DFT results

With HSE06, we obtain for the Mg_Al-Zn_Al associate in alpha-alumina (charge 0, spin 1, about C1 symmetry, nucleus: O with 3 Al at 1.86 to 1.95 Å and 1 Zn at 2.07 Å, 2.55 Å from the atom with the most spin) (remark: the sign means little, as η is near 1) a quadrupole coupling eQVzz/h of ¹⁷O of -2.69 MHz and a field-gradient asymmetry η of 0.96.